Simulation summary

MoReSe3S, sheet, -1.2% uniaxial strain along a shortest lattice vector; PET-MAD-S 1.6 (machine-learned potential); strain energy Es 0.147 meV per atom; uniaxial membrane stress (negative in compression) -0.301 N/m
lanthanum lutetium yttrium oxide (LaLuY2O6) (space group P3m1), -1.5% isotropic strain within the (0001) plane; rev-vdW-DF2 (remark: doubtful: it includes the strain energy of another functional's geometry); strain energy Es 4.063 meV per atom
tetragonal ZrOS (space group P4/nmm), +1% biaxial strain in the (001) plane; DFT-LDA; strain energy Es 2.934 meV per atom; average in-plane stress (tensile positive) 3.484 GPa
magnesium zinc tin oxide (MgZnSnO4) (space group Imma), +2.4% isotropic strain within the (001) plane; DFT (PBEsol); strain energy Es 5.309 meV per atom; average in-plane stress (tensile positive) 3.090 GPa
Ga6P4SbAs (space group Pm), (001) biaxial strain, ε∥ = -3.6%, ε⊥ = 0; DFT (PBEsol); strain energy Es 36.97 meV per atom; average in-plane stress (tensile positive) -7.977 GPa
indium(II) selenide (InSe), 2D sheet, under an in-plane biaxial strain of +1%; DFT (PBE); strain energy Es 1.334 meV per atom; mean normal membrane stress (tension positive) 0.602 N/m
Ta4Ru2C3N3 (space group P-62m), +1.5% biaxial strain in the (10-10) plane; DFT (PBEsol); strain energy Es 10.10 meV per atom; average in-plane stress (tensile positive) 9.900 GPa
HfZrPdPtSi2 (space group Pmc2_1), -0.8% isotropic strain within the (010) plane; CHGNet 0.3.0 (machine-learned potential); strain energy Es 0.500 meV per atom; average in-plane stress (tensile positive) -0.631 GPa
Ge2N2O (space group Cmc2_1), +1% isotropic strain within the (100) plane; DFT (PBE); strain energy Es 1.561 meV per atom; average in-plane stress (tensile positive) 1.942 GPa
marcasite-type ruthenium diantimonide, +2% isotropic strain within the (001) plane; r2SCAN meta-GGA; strain energy Es 16.48 meV per atom; average in-plane stress (tensile positive) 5.975 GPa
Hf2CN (space group Pmmn), (100) biaxial strain, ε∥ = -2.4%, ε⊥ = 0; PET-MAD-S 1.6 (machine-learned potential); strain energy Es 24.81 meV per atom; average in-plane stress (tensile positive) -14.48 GPa
carbon (C), 2D sheet, uniaxially strained in-plane by +2%, normal to a shortest lattice vector; PET-MAD-S 1.6 (machine-learned potential); strain energy Es 9.241 meV per atom; uniaxial membrane stress (negative in compression) 5.638 N/m
ZrSiC2 (space group P6_3mc), +2.4% isotropic strain within the (0001) plane; PET-OMAD-S+D3(BJ) (machine-learned potential); strain energy Es 13.74 meV per atom; average in-plane stress (tensile positive) 6.939 GPa
rhombohedral BaTiO3 (space group R3m), +0.8% biaxial strain in the (0001) plane; DFT (PBE); strain energy Es 1.309 meV per atom; average in-plane stress (tensile positive) 2.095 GPa
PbCdSSe (space group R3m), ε_[0001] = -1%, uniaxial; DFT (PBE); strain energy Es 0.454 meV per atom; σ (uniaxial, tension positive) -0.553 GPa
wurtzite gallium monoarsenide (space group P6_3mc), [11-20]–[1-100] shear strain: +6.75%; r2SCAN meta-GGA; strain energy Es 15.33 meV per atom; shear stress 3.284 GPa